- C diffusion along the Σ17 (410)[001] symmetric tilt grain boundary in fcc Ag: PBEsol (remark: the same calculation in r2SCAN missed its lab check) segregation energy from its most stable site in bulk Ag (negative if bound) -0.69 eV
- hydroxylated bixbyite Y2O3(111), with 3.1 bridging OH per nm², reaction O-H* + Y(EtCp)3 → O-Y(EtCp)2* + EtCpH (first ligand exchange), 1.94 nm² cell: rev-vdW-DF2//r2SCAN+rVV10 (remark: not checked against measurements) reaction energy (from the separated reactants to the separated products) -0.33 eV, reaction energy (from the separated reactants to the separated products, at the best site found) -0.82 eV, reaction energy (from the separated reactants to the adsorbed products, before desorption) -1.25 eV, desorption energy of the gaseous product 0.92 eV
- amorphous oxide with a metal composition of In:Ga:Zn = 1:3:2, In atom (with a share of the trapped electrons; neighbours O at 2.13, 2.17 and 2.17 Å; nearest metal In at 2.90 Å; 3.88 Å from the defect) at interstitial H (charge -1; as a hydroxyl; nearest metals Zn at 2.6 Å, Zn at 2.7 Å, Ga at 2.7 Å, In at 2.8 Å and Ga at 2.9 Å): HSE06 on r2SCAN geometries (remark: such values missed their lab check, which had only other elements; a learned potential made the glass; metals trap two of the electrons, and in HSE06 such forms are almost never as stable as charge +1) quadrupole coupling C_Q of ¹¹⁵In -309 MHz, field-gradient asymmetry η 0.40
- amorphous oxide with a metal composition of In:Ga:Zn = 1:4:1, 12 Zn atoms, quenched sample no. 7, free of defects: r2SCAN with semicore states (remark: such values missed their lab check; a learned potential made the glass) mean size of the quadrupole coupling C_Q of ⁶⁷Zn (over all) 24.4 MHz, mean size of the quadrupole coupling C_Q of ⁶⁷Zn (over the 7 bonded to 4 O) 29.0 MHz, mean size of the quadrupole coupling C_Q of ⁶⁷Zn (over the 5 bonded to 5 O) 18.0 MHz